First-principles data

Q: What does HISS give for a germanium dopant on an aluminum site in corundum (aluminium oxide) (N↑ − N↓ equivalent to 0 μB at q = -1 and 1 μB at q = -2) (remark: one charge is never the lowest (negative U); such barriers missed their lab check, and real ones can be far lower)?
A: The classical barrier for electron capture at charge state -1 (configuration-coordinate diagram) is 0.14 eV.

Q: What does DD-r2SCAN give for a platinum dopant on a titanium site in rutile (titania) (N↑ − N↓ equivalent to 0 μB at q = 0 and 1 μB at q = -1) (remark: depends on the cell's size; the host also self-traps holes; such barriers missed their lab check, and real ones can be far lower)?
A: The E_b,p (classical, CC diagram, q = -1 before capture) is 1.17 eV.

Q: What does DD-r2SCAN give for a magnesium dopant on a boron site in zinc-blende boron nitride (N↑ − N↓ equivalent to 2 μB at q = +1 and 1 μB at q = 0) (remark: the carrier changes its orbital on the way; from an extrapolated curve; such barriers missed their lab check, and real ones can be far lower)?
A: The E_b,p (classical, CC diagram, q = 0 before capture) is 0.00 eV and the activation barrier for capture of a hole at charge 0, Marcus model is 0.00 eV.

Q: What does r²SCAN give for boron on a lattice site paired with platinum on a lattice site in diamond cubic silicon (N↑ − N↓ equivalent to 1 μB at q = 0 and 0 μB at q = -1) (remark: from an extrapolated curve; such barriers missed their lab check, and real ones can be far lower)?
A: The classical barrier for electron capture at charge state 0 (configuration-coordinate diagram) is 0.06 eV and the E_b,p (classical, CC diagram, q = -1 before capture) is 1.03 eV.

Q: What does HSE give for a nitrogen dopant on an oxygen site paired with a nitrogen dopant on an oxygen site in monoclinic hafnium dioxide (space group #14) (on O bonded to 4 Hf at 2.20 Å on average and O bonded to 4 Hf at 2.20 Å on average, magnetization 0 μB per cell at charge 0 and 1 μB per cell at charge -1, not the lowest-energy form at charge 0) (remark: one charge is never the lowest (negative U); a lower electronic state was found; the carrier changes its orbital on the way; the host also self-traps holes; such barriers missed their lab check, and real ones can be far lower)?
A: The E_b,p (classical, CC diagram, q = -1 before capture) is 0.06 eV and the activation barrier for capture of a hole at charge -1, Marcus model is 0.00 eV.

Task: estimate the HSE result for a boron dopant on a silicon site paired with a magnesium dopant on a silicon site in 4H-silicon carbide (space group #186) (kk configuration on Si sites, total magnetic moment 2 μ_B for q = -1 and 1 μ_B for q = -2) (remark: the spin is unsure; from an extrapolated curve; such barriers missed their lab check, and real ones can be far lower).
Answer: classical barrier for electron capture at charge state -1 (configuration-coordinate diagram) 2.18 eV and E_b,p (classical, CC diagram, q = -2 before capture) 0.58 eV

Q: What does HISS give for an iridium dopant on a zirconium site in monoclinic zirconium oxide (N↑ − N↓ equivalent to 2 μB at q = +1 and 1 μB at q = 0) (remark: the spin is unsure; the host also self-traps holes; from an extrapolated curve; such barriers missed their lab check, and real ones can be far lower)?
A: The E_b,p (classical, CC diagram, q = 0 before capture) is 0.39 eV.

Q: What does DD-r2SCAN give for Mn on Si's site in Si2N2O (space group Cmc21) (net spin 4 μB at charge -1 and 5 μB at charge -2) (remark: from an extrapolated curve; such barriers missed their lab check, and real ones can be far lower)?
A: The E_b,p (classical, CC diagram, q = -2 before capture) is 2.36 eV.

Task: estimate the r²SCAN result for a sulfur dopant on an oxygen site in HZO (space group #7) (O position, neighbour shell 2 Hf + 1 Zr averaging 2.11 Å, spin moment 1 μB at q = +1, 0 μB at q = 0) (remark: one charge is never the lowest (negative U); such barriers missed their lab check, and real ones can be far lower).
Answer: classical barrier for electron capture at charge state +1 (configuration-coordinate diagram) 1.92 eV and Marcus barrier height for electron trapping at the defect with charge +1 2.23 eV

Q: What does HSE give for a phosphorus dopant on a nitrogen site paired with a nitrogen monovacancy in hexagonal gallium(III) nitride (N↑ − N↓ equivalent to 0 μB at q = +1 and 1 μB at q = 0, higher-lying local minimum at q = +1) (remark: such barriers missed their lab check, and real ones can be far lower)?
A: The classical barrier for electron capture at charge state +1 (configuration-coordinate diagram) is 0.02 eV, the Marcus barrier height for electron trapping at the defect with charge +1 is 0.02 eV, the E_b,p (classical, CC diagram, q = 0 before capture) is 1.54 eV and the activation barrier for capture of a hole at charge 0, Marcus model is 1.26 eV.

Task: estimate the HISS result for a carbon dopant on an aluminum site in wurtzite aluminum nitride (space group #186) (N↑ − N↓ equivalent to 1 μB at q = 0 and 0 μB at q = -1) (remark: such barriers missed their lab check, and real ones can be far lower).
Answer: classical barrier for electron capture at charge state 0 (configuration-coordinate diagram) 0.02 eV, Marcus barrier height for electron trapping at the defect with charge 0 0.01 eV and activation barrier for capture of a hole at charge -1, Marcus model 1.14 eV

Task: estimate the HISS result for a nickel dopant on a lanthanum site in hexagonal lanthanum(III) oxide (N↑ − N↓ equivalent to 3 μB at q = 0 and 2 μB at q = -1) (remark: the carrier changes its orbital on the way; the host also self-traps holes; from an extrapolated curve; such barriers missed their lab check, and real ones can be far lower).
Answer: E_b,p (classical, CC diagram, q = -1 before capture) 0.03 eV

Task: estimate the DD-r2SCAN result for a tantalum interstitial in zinc-blende gallium(III) arsenide (N↑ − N↓ equivalent to 2 μB at q = +1 and 1 μB at q = 0) (remark: the carrier changes its orbital on the way; such barriers missed their lab check, and real ones can be far lower).
Answer: classical barrier for electron capture at charge state +1 (configuration-coordinate diagram) 0.02 eV, Marcus barrier height for electron trapping at the defect with charge +1 0.02 eV and activation barrier for capture of a hole at charge 0, Marcus model 1.49 eV

Task: estimate the r²SCAN result for Te on O's site in bixbyite In2O3 (space group Ia-3) (net spin 1 μB at charge +3 and 0 μB at charge +2, in a metastable form at charge +3) (remark: it has rearranged away from the named sites; one charge is never the lowest (negative U); the host also self-traps holes; such barriers missed their lab check, and real ones can be far lower).
Answer: E_b,p (classical, CC diagram, q = +2 before capture) 0.15 eV

Q: What does DD-r2SCAN give for a manganese dopant on an yttrium site in cubic yttrium(III) oxide (6-fold O-coordinated Y site, mean distance 2.28 Å, total magnetic moment 4 μB for q = +2 and 3 μB for q = +1) (remark: the same atoms are lower as another defect; the host also self-traps holes; from an extrapolated curve; such barriers missed their lab check, and real ones can be far lower)?
A: The E_b,p (classical, CC diagram, q = +1 before capture) is 0.03 eV and the activation barrier for capture of a hole at charge +1, Marcus model is 0.05 eV.

Task: estimate the HISS result for a molybdenum dopant on a tin site in rutile stannic oxide (space group #136) (N↑ − N↓ equivalent to 1 μB at q = +1 and 2 μB at q = 0) (remark: such barriers missed their lab check, and real ones can be far lower).
Answer: classical barrier for electron capture at charge state +1 (configuration-coordinate diagram) 0.01 eV, Marcus barrier height for electron trapping at the defect with charge +1 0.01 eV, E_b,p (classical, CC diagram, q = 0 before capture) 1.09 eV and activation barrier for capture of a hole at charge 0, Marcus model 1.07 eV